First-principles data

HSE06 predicts that an O vacancy with added 2 H near the interface of amorphous Al2O3 on ZnO(11-20) (0.5 Å deep in ZnO, measured from interface 1) (remark: one site in one model; the passivant doesn't stay bonded at the defect; a nearby site is lower; a lower state of another sort isn't counted; this method missed its lab check) has a thermodynamic charge transition level ε(+4/+2) referenced to the ZnO valence band maximum of 1.29 eV.